DFT results

- Sr$_2$Cu(PO$_4$)$_2$ [C2/m]: r²SCAN shear modulus 31.2 GPa, Young's modulus 82.0 GPa, Poisson ratio 0.31, density 3.85 g/cm³, hydrostatic bulk modulus 71.7 GPa, universal anisotropy index 1.7
- Sc$_8$Te$_4$Se$_3$S [R-3m]: r²SCAN computed band gap with spin-orbit coupling 0.00 eV
- MoIr5Ga4 [P4/mmm]: r²SCAN resistivity times mean free path along worst axis 15.2 ×10⁻¹⁶ Ω m²
- Sr$_4$RuNbO$_8$ [Cmmm]: HSE computed band gap 1.51 eV